half-Heusler ScPdSb by r2SCAN meta-GGA -> formation energy per atom -1.14 eV atom⁻¹
CaLaFeMoO6 [Pc] by r2SCAN+U -> ρ 5.82 g/cm3, energy relative to the most stable decomposition products 17 meV atom⁻¹
SiTeS [P21/c] by diffusion Monte Carlo on cohesion (with LDA's fixed nodes, against r2SCAN) -> diffusion Monte Carlo correction to the cohesive energy 0.04 eV atom⁻¹
Ba4Mo3O10 [I4/mmm] by r2SCAN+U -> G-modulus 58 GPa, elastic modulus 152 GPa